Computed values

Calculations on a freestanding sheet of HfSTe (under an in-plane biaxial strain of -1.2%) with PET-MAD-S 1.6 (machine-learned potential) yield an energy relative to the unstrained cell of 3.241 meV/atom and a mean in-plane stress, positive in tension of -1.050 N/m.
Calculations on trigonal Ga2TeSe (space group P-3m1) (uniaxial [1-100] strain of +0.75%) with PBE+D3(BJ) yield an energy relative to the unstrained cell of 0.297 meV/atom and a uniaxial stress, positive in tension of 0.545 GPa.
With DFT-PBE, we obtain for SrGaGeH (space group P3m1) (+2% biaxial strain in the (10-10) plane) an energy relative to the unstrained cell of 3.893 meV/atom and a mean in-plane stress, positive in tension of 1.783 GPa.
Calculations on tetragonal Mn2GaAlGe2 (space group P4mm) (biaxially strained by -2.4% in the (110) plane) with MACE-MPA-0 (machine-learned potential) yield an energy relative to the unstrained cell of 12.12 meV/atom and a mean in-plane stress, positive in tension of -5.625 GPa.
Calculations on rhombohedral Pb4SnSe4Te (space group R3m) (biaxially strained by -0.75% in the (0001) plane) with rev-vdW-DF2 yield an energy relative to the unstrained cell of 0.747 meV/atom and a mean in-plane stress, positive in tension of -0.519 GPa.
Calculations on trigonal Ta2VC3 (space group P-3m1) (uniaxial [0001] strain of -0.8%) with MACE-MPA-0 (machine-learned potential) yield an energy relative to the unstrained cell of 0.908 meV/atom and a uniaxial stress, positive in tension of -3.438 GPa.
With DFT-PBE, we obtain for tetragonal TaIrAl2 (space group I-4m2) (uniaxial ε_[110] = +2.4%, ε⊥ = 0) (remark: doubtful: it includes the strain energy of another functional's geometry) an energy relative to the unstrained cell of -1.002 meV/atom.
Calculations on α-quartz silica (biaxially strained by +3% in the (0001) plane) with PET-OMat-S+D3(BJ) (machine-learned potential) yield an energy relative to the unstrained cell of 6.509 meV/atom and a mean in-plane stress, positive in tension of 2.639 GPa.
With DFT-PBEsol, we obtain for trigonal Li3LaBi2 (space group P-3m1) (biaxially strained by -1% in the (0001) plane) an energy relative to the unstrained cell of 1.590 meV/atom and a mean in-plane stress, positive in tension of -0.934 GPa.
With DFT-PBE, we obtain for tetragonal CZTS (space group I-4) (biaxially strained by +1% in the (001) plane) an energy relative to the unstrained cell of 0.889 meV/atom and a mean in-plane stress, positive in tension of 0.770 GPa.
Calculations on monoclinic PdNi3Si4 (space group Pm) (biaxially strained by +1% in the (001) plane) with PET-OMat-S (machine-learned potential) yield an energy relative to the unstrained cell of 1.797 meV/atom and a mean in-plane stress, positive in tension of 2.178 GPa.
With PET-OMat-S (machine-learned potential), we obtain for monoclinic TiCo2PtSi4 (space group Pm) (uniaxial [100] strain of -3%) an energy relative to the unstrained cell of 4.002 meV/atom and a uniaxial stress, positive in tension of -2.968 GPa.